Computed values

Within PBEsol ΔSCF on r2SCAN+rVV10 geometries, a Cl atom (bonded to Ta, and to 2 W of the surface; one of 2 alike) of intact adsorbed TaCl5 on bare (110)-oriented tungsten surface (coverage = 0.88/nm2) (remark: not checked against measurements; partly dissociated, with a bond stretched by over 18%; at best metastable, as a reacted form is lower) is found to have a core-level Cl 2p3/2 binding-energy shift (relative to Cl bonded to Ta in gaseous TaCl5, a mean over 5 such atoms, after adding the adsorbate-free surface's work function) of -1.80 eV.
The band of the torsion of OH bonded to Si (one mode per cell) at the reacting site before the step O-HfBr3* + NH3 → O-HfBr2(NH2)* + HBr (earlier: HfBr4 binds at O-H and loses Br as HBr) on α-cristobalite SiO2(101) surface with 4.9 single silanol groups per nm² (1.6 nm² per periodic cell) was studied in rev-vdW-DF2 (remark: such values missed their lab check in r2SCAN+rVV10), where its harmonic wavenumber equals 475 cm-1.
Within rev-vdW-DF2, CH4 on Si-terminated tetragonal WSi2(112) with 4.8 CH3 nm⁻² preadsorbed (slab cell with a surface area of 1.24 nm²) is found to have a C-H bond length within the adsorbate of 1.10 Å.
An F atom (in FN; bonded to N) of reacted NF3 (split into FN (on Pt) and 2 × F (on Pt)) on bare (111)-oriented platinum surface (coverage = 0.94/nm2) was studied in r2SCAN ΔSCF on r2SCAN+rVV10 geometries (remark: not checked against measurements; other products may be lower), where its core-level F 1s binding-energy shift (relative to F bonded to N in gaseous NF3, after adding the adsorbate-free surface's work function) equals -4.24 eV, its initial-state part of the F 1s shift (relative to F bonded to N in gaseous NF3, after adding the adsorbate-free surface's work function) equals 0.09 eV and its final-state (screening) part of the F 1s shift (relative to F bonded to N in gaseous NF3, after adding the adsorbate-free surface's work function) equals -4.33 eV.
Within r2SCAN, the (44-81) twin boundary in WC-type TaN (remark: not checked against measurements) is found to have a work of cleaving the perfect crystal on the boundary's planes of 6.81 J/m².
The band of the antisymmetric Mo-F stretch of F bonded to Mo (one mode per cell) at the reacting site after the step O-H* + MoF6 → O-MoF5* + HF on (-111) facet of monoclinic HfO2 hydroxylated to 2.3 terminal and 2.3 bridging OH sites per nm² (1.3 nm² per periodic cell) was studied in r2SCAN+rVV10 (remark: such values missed their lab check in r2SCAN+rVV10; other bonds also changed, which the equation doesn't show; the product may have lower forms), where its harmonic wavenumber equals 642 cm-1 and its harmonic wavenumber with D in place of H equals 637 cm-1.
Within PBEsol ΔSCF on r2SCAN+rVV10 geometries, a surface Ti atom (bonded to 6 O; 1.4 Å below the adsorbate-free surface's top heavy atom) beside intact adsorbed HfCl4 on hydroxylated anatase TiO2(001), with 4.7 terminal OH per nm² (coverage 0.78 per nm²) (remark: its lab check passed, but had no case like this; the real surface's full reconstruction is left out; its calibration, in a metal, may not carry over; less sure for a transition metal in a compound) is found to have a core-level Ti 2p3/2 binding energy (from the vacuum level of the adsorbate-free surface, calibrated to one measured line) of 462.66 eV.
Within ωB97M-V/SMD//B3LYP-D4, aqueous Ge(OH)-Ge at a corner of a ten-atom cage cut from germanium and capped with H, as on a (111) face (prior to attack on the bond marked by the dash) is found to have a Ge-Ge Wiberg bond order (bond to the leaving group) of 0.95, an intrinsic atomic orbital charge on the central Ge of 0.48 e, an intrinsic atomic orbital charge on the leaving Ge of 0.14 e, a HOMO energy of -8.569 eV and a LUMO energy (may be a diffuse state) of 0.676 eV.